DFT results

## Fe<sub>2</sub>PdPt<sub>5</sub> (Fmmm)
DFT (LDA) results
remark: doubtful: it includes the strain energy of another functional's geometry
excess enthalpy over a mechanical mixture of Pmmm FePd<sub>3</sub> and Pmmm FePt<sub>3</sub>: -24.97 meV per atom